DFT results

Zr5FePt2 (space group Pbam), (010) surface, 10.3 Å film by r2SCAN → mean distance to the nearest neighbour 2.550 Å, distance between the film's outermost nuclei 8.936 Å, shortest distance between two atoms 2.318 Å
Z-phase CrNTa(100) surface, 6.0 Å slab by PBEsol → mean distance to the nearest neighbour 2.021 Å, distance between the film's outermost nuclei 4.593 Å, shortest distance between two atoms 1.962 Å
Hf6Sn2Ge (space group P-62m), (10-10) surface, 13.1 Å film by r2SCAN → mean distance to the nearest neighbour 2.813 Å, distance between the film's outermost nuclei 11.28 Å, shortest distance between two atoms 2.684 Å
tetragonal MoRh2Ti3(110) surface (space group P4/mmm), 4.4 Å slab by r2SCAN → mean distance to the nearest neighbour 2.528 Å, distance between the film's outermost nuclei 2.179 Å, shortest distance between two atoms 2.500 Å
PdNiAu6 (space group I4/mmm), (100) surface, 6.0 Å film by PBEsol → mean distance to the nearest neighbour 2.725 Å, distance between the film's outermost nuclei 4.143 Å, shortest distance between two atoms 2.601 Å
tetragonal Al4Si(110) surface (space group I4/m), 13.2 Å slab by r2SCAN → mean distance to the nearest neighbour 2.718 Å, distance between the film's outermost nuclei 12.07 Å, shortest distance between two atoms 2.664 Å
rhombohedral CdPb2Se4Sn(11-20) surface (space group R3m), 6.3 Å slab by HSE06 → mean distance to the nearest neighbour 2.696 Å, distance between the film's outermost nuclei 4.437 Å, shortest distance between two atoms 2.496 Å
monoclinic cerium orthoniobate(010) surface, 16.8 Å slab by PBEsol → mean distance to the nearest neighbour 1.960 Å, distance between the film's outermost nuclei 15.95 Å, shortest distance between two atoms 1.823 Å
monoclinic Ba2Li3N4Ta(001) surface (space group C2/c), 14.4 Å slab by HSE06 → mean distance to the nearest neighbour 2.105 Å, distance between the film's outermost nuclei 13.16 Å, shortest distance between two atoms 1.853 Å
orthorhombic CaSnZn(001) surface (space group Pnma), 4.0 Å slab by r2SCAN → mean distance to the nearest neighbour 2.798 Å, distance between the film's outermost nuclei 2.919 Å, shortest distance between two atoms 2.674 Å
monoclinic Cl2Cs2F4Ti(010) surface (space group C2/m), 13.7 Å slab by PBEsol → mean distance to the nearest neighbour 2.233 Å, distance between the film's outermost nuclei 12.66 Å, shortest distance between two atoms 1.829 Å
tetragonal O6Ru2Zn(100) surface (space group P42/mnm), 9.1 Å slab by r2SCAN → mean distance to the nearest neighbour 1.876 Å, distance between the film's outermost nuclei 9.046 Å, shortest distance between two atoms 1.760 Å
orthorhombic La2N3OTa(100) surface (space group Immm), 5.9 Å slab by HSE06 → mean distance to the nearest neighbour 2.131 Å, distance between the film's outermost nuclei 4.335 Å, shortest distance between two atoms 1.947 Å
monoclinic Ag3LiO6Ru2(010) surface (space group C2/m), 4.4 Å slab by r2SCAN → mean distance to the nearest neighbour 1.920 Å, distance between the film's outermost nuclei 4.746 Å, shortest distance between two atoms 1.734 Å
hexagonal Hf3In3Zr(0001) surface (space group P63/m), 12.5 Å slab by r2SCAN → mean distance to the nearest neighbour 2.978 Å, distance between the film's outermost nuclei 10.26 Å, shortest distance between two atoms 2.902 Å
La3PdZn, (110) film, thickness t ≈ 10 Å (ordered-cell indices), Y substitution at the outermost La sites by PBEsol → mean distance to the nearest neighbour 2.818 Å, height between the outermost atoms 8.675 Å, distance from a replaced site to the nearest atom of the rest of the film 2.820 Å
cubic CoCuTi2(110) surface (space group Fm-3m), 4.2 Å slab by r2SCAN → mean distance to the nearest neighbour 2.344 Å, distance between the film's outermost nuclei 2.194 Å, shortest distance between two atoms 2.278 Å
AgIn, (100) film, about 13 Å thick (on the ordered crystal's own axes), with Bi for the outermost In by PBEsol → mean distance to the nearest neighbour 2.836 Å, height between the outermost atoms 11.93 Å, distance from a replaced site to the nearest atom of the rest of the film 2.919 Å
Sr2Ag6In (space group P-3m1), (10-10) surface, 15.9 Å film by r2SCAN → mean distance to the nearest neighbour 2.902 Å, distance between the film's outermost nuclei 14.46 Å, shortest distance between two atoms 2.729 Å
CdSn4Te5 (space group I4/mmm), (100) surface, 8.8 Å film by r2SCAN → mean distance to the nearest neighbour 2.940 Å, distance between the film's outermost nuclei 8.434 Å, shortest distance between two atoms 2.812 Å
triclinic Au3Ge2(100) surface (space group P-1), 14.7 Å slab by PBEsol → mean distance to the nearest neighbour 2.577 Å, distance between the film's outermost nuclei 13.61 Å, shortest distance between two atoms 2.530 Å
Ti3Fe2Al (space group P4/mmm), (101) surface, 5.6 Å film by r2SCAN → mean distance to the nearest neighbour 2.429 Å, distance between the film's outermost nuclei 4.275 Å, shortest distance between two atoms 2.303 Å
tetragonal CoPRh(100) surface (space group P4/nmm), 3.5 Å slab by r2SCAN → mean distance to the nearest neighbour 2.204 Å, distance between the film's outermost nuclei 1.856 Å, shortest distance between two atoms 2.173 Å
rhombohedral Ge2NiSr(11-20) surface (space group R-3m), 8.0 Å slab by r2SCAN → mean distance to the nearest neighbour 2.585 Å, distance between the film's outermost nuclei 6.407 Å, shortest distance between two atoms 2.370 Å
CsCl-type CoSc(110) surface, 6.5 Å slab by r2SCAN → mean distance to the nearest neighbour 2.656 Å, distance between the film's outermost nuclei 4.362 Å, shortest distance between two atoms 2.625 Å
cubic RhSbZn(110) surface (space group F-43m), 17.1 Å slab by r2SCAN → mean distance to the nearest neighbour 2.586 Å, distance between the film's outermost nuclei 15.22 Å, shortest distance between two atoms 2.489 Å
tetragonal CoTi4Zr(110) surface (space group P4/mmm), 8.4 Å slab by r2SCAN (remark: doubtful) → mean distance to the nearest neighbour 2.648 Å, distance between the film's outermost nuclei 6.549 Å, shortest distance between two atoms 2.467 Å
tetragonal Ba5MgSr4(101) surface (space group P4/mmm), 12.9 Å slab by r2SCAN → mean distance to the nearest neighbour 4.112 Å, distance between the film's outermost nuclei 13.21 Å, shortest distance between two atoms 3.749 Å
Pd4Sn (space group Fdd2), (100) surface, 7.2 Å film by r2SCAN → mean distance to the nearest neighbour 2.711 Å, distance between the film's outermost nuclei 4.697 Å, shortest distance between two atoms 2.695 Å
orthorhombic Co3Fe2Mn(010) surface (space group Cmmm), 4.0 Å slab by PBEsol → mean distance to the nearest neighbour 2.351 Å, distance between the film's outermost nuclei 2.196 Å, shortest distance between two atoms 2.282 Å
rhombohedral Nb3Te8V (space group R-3m), sheet, N = 3 layers by rVV10 (remark: not the ground state) → mean distance to the nearest neighbour 2.802 Å, height between the outermost atoms 17.81 Å, mean spacing of the layers 7.042 Å
cubic CuHfMgNi(110) surface (space group F-43m), 8.8 Å slab by r2SCAN → mean distance to the nearest neighbour 2.575 Å, distance between the film's outermost nuclei 6.879 Å, shortest distance between two atoms 2.510 Å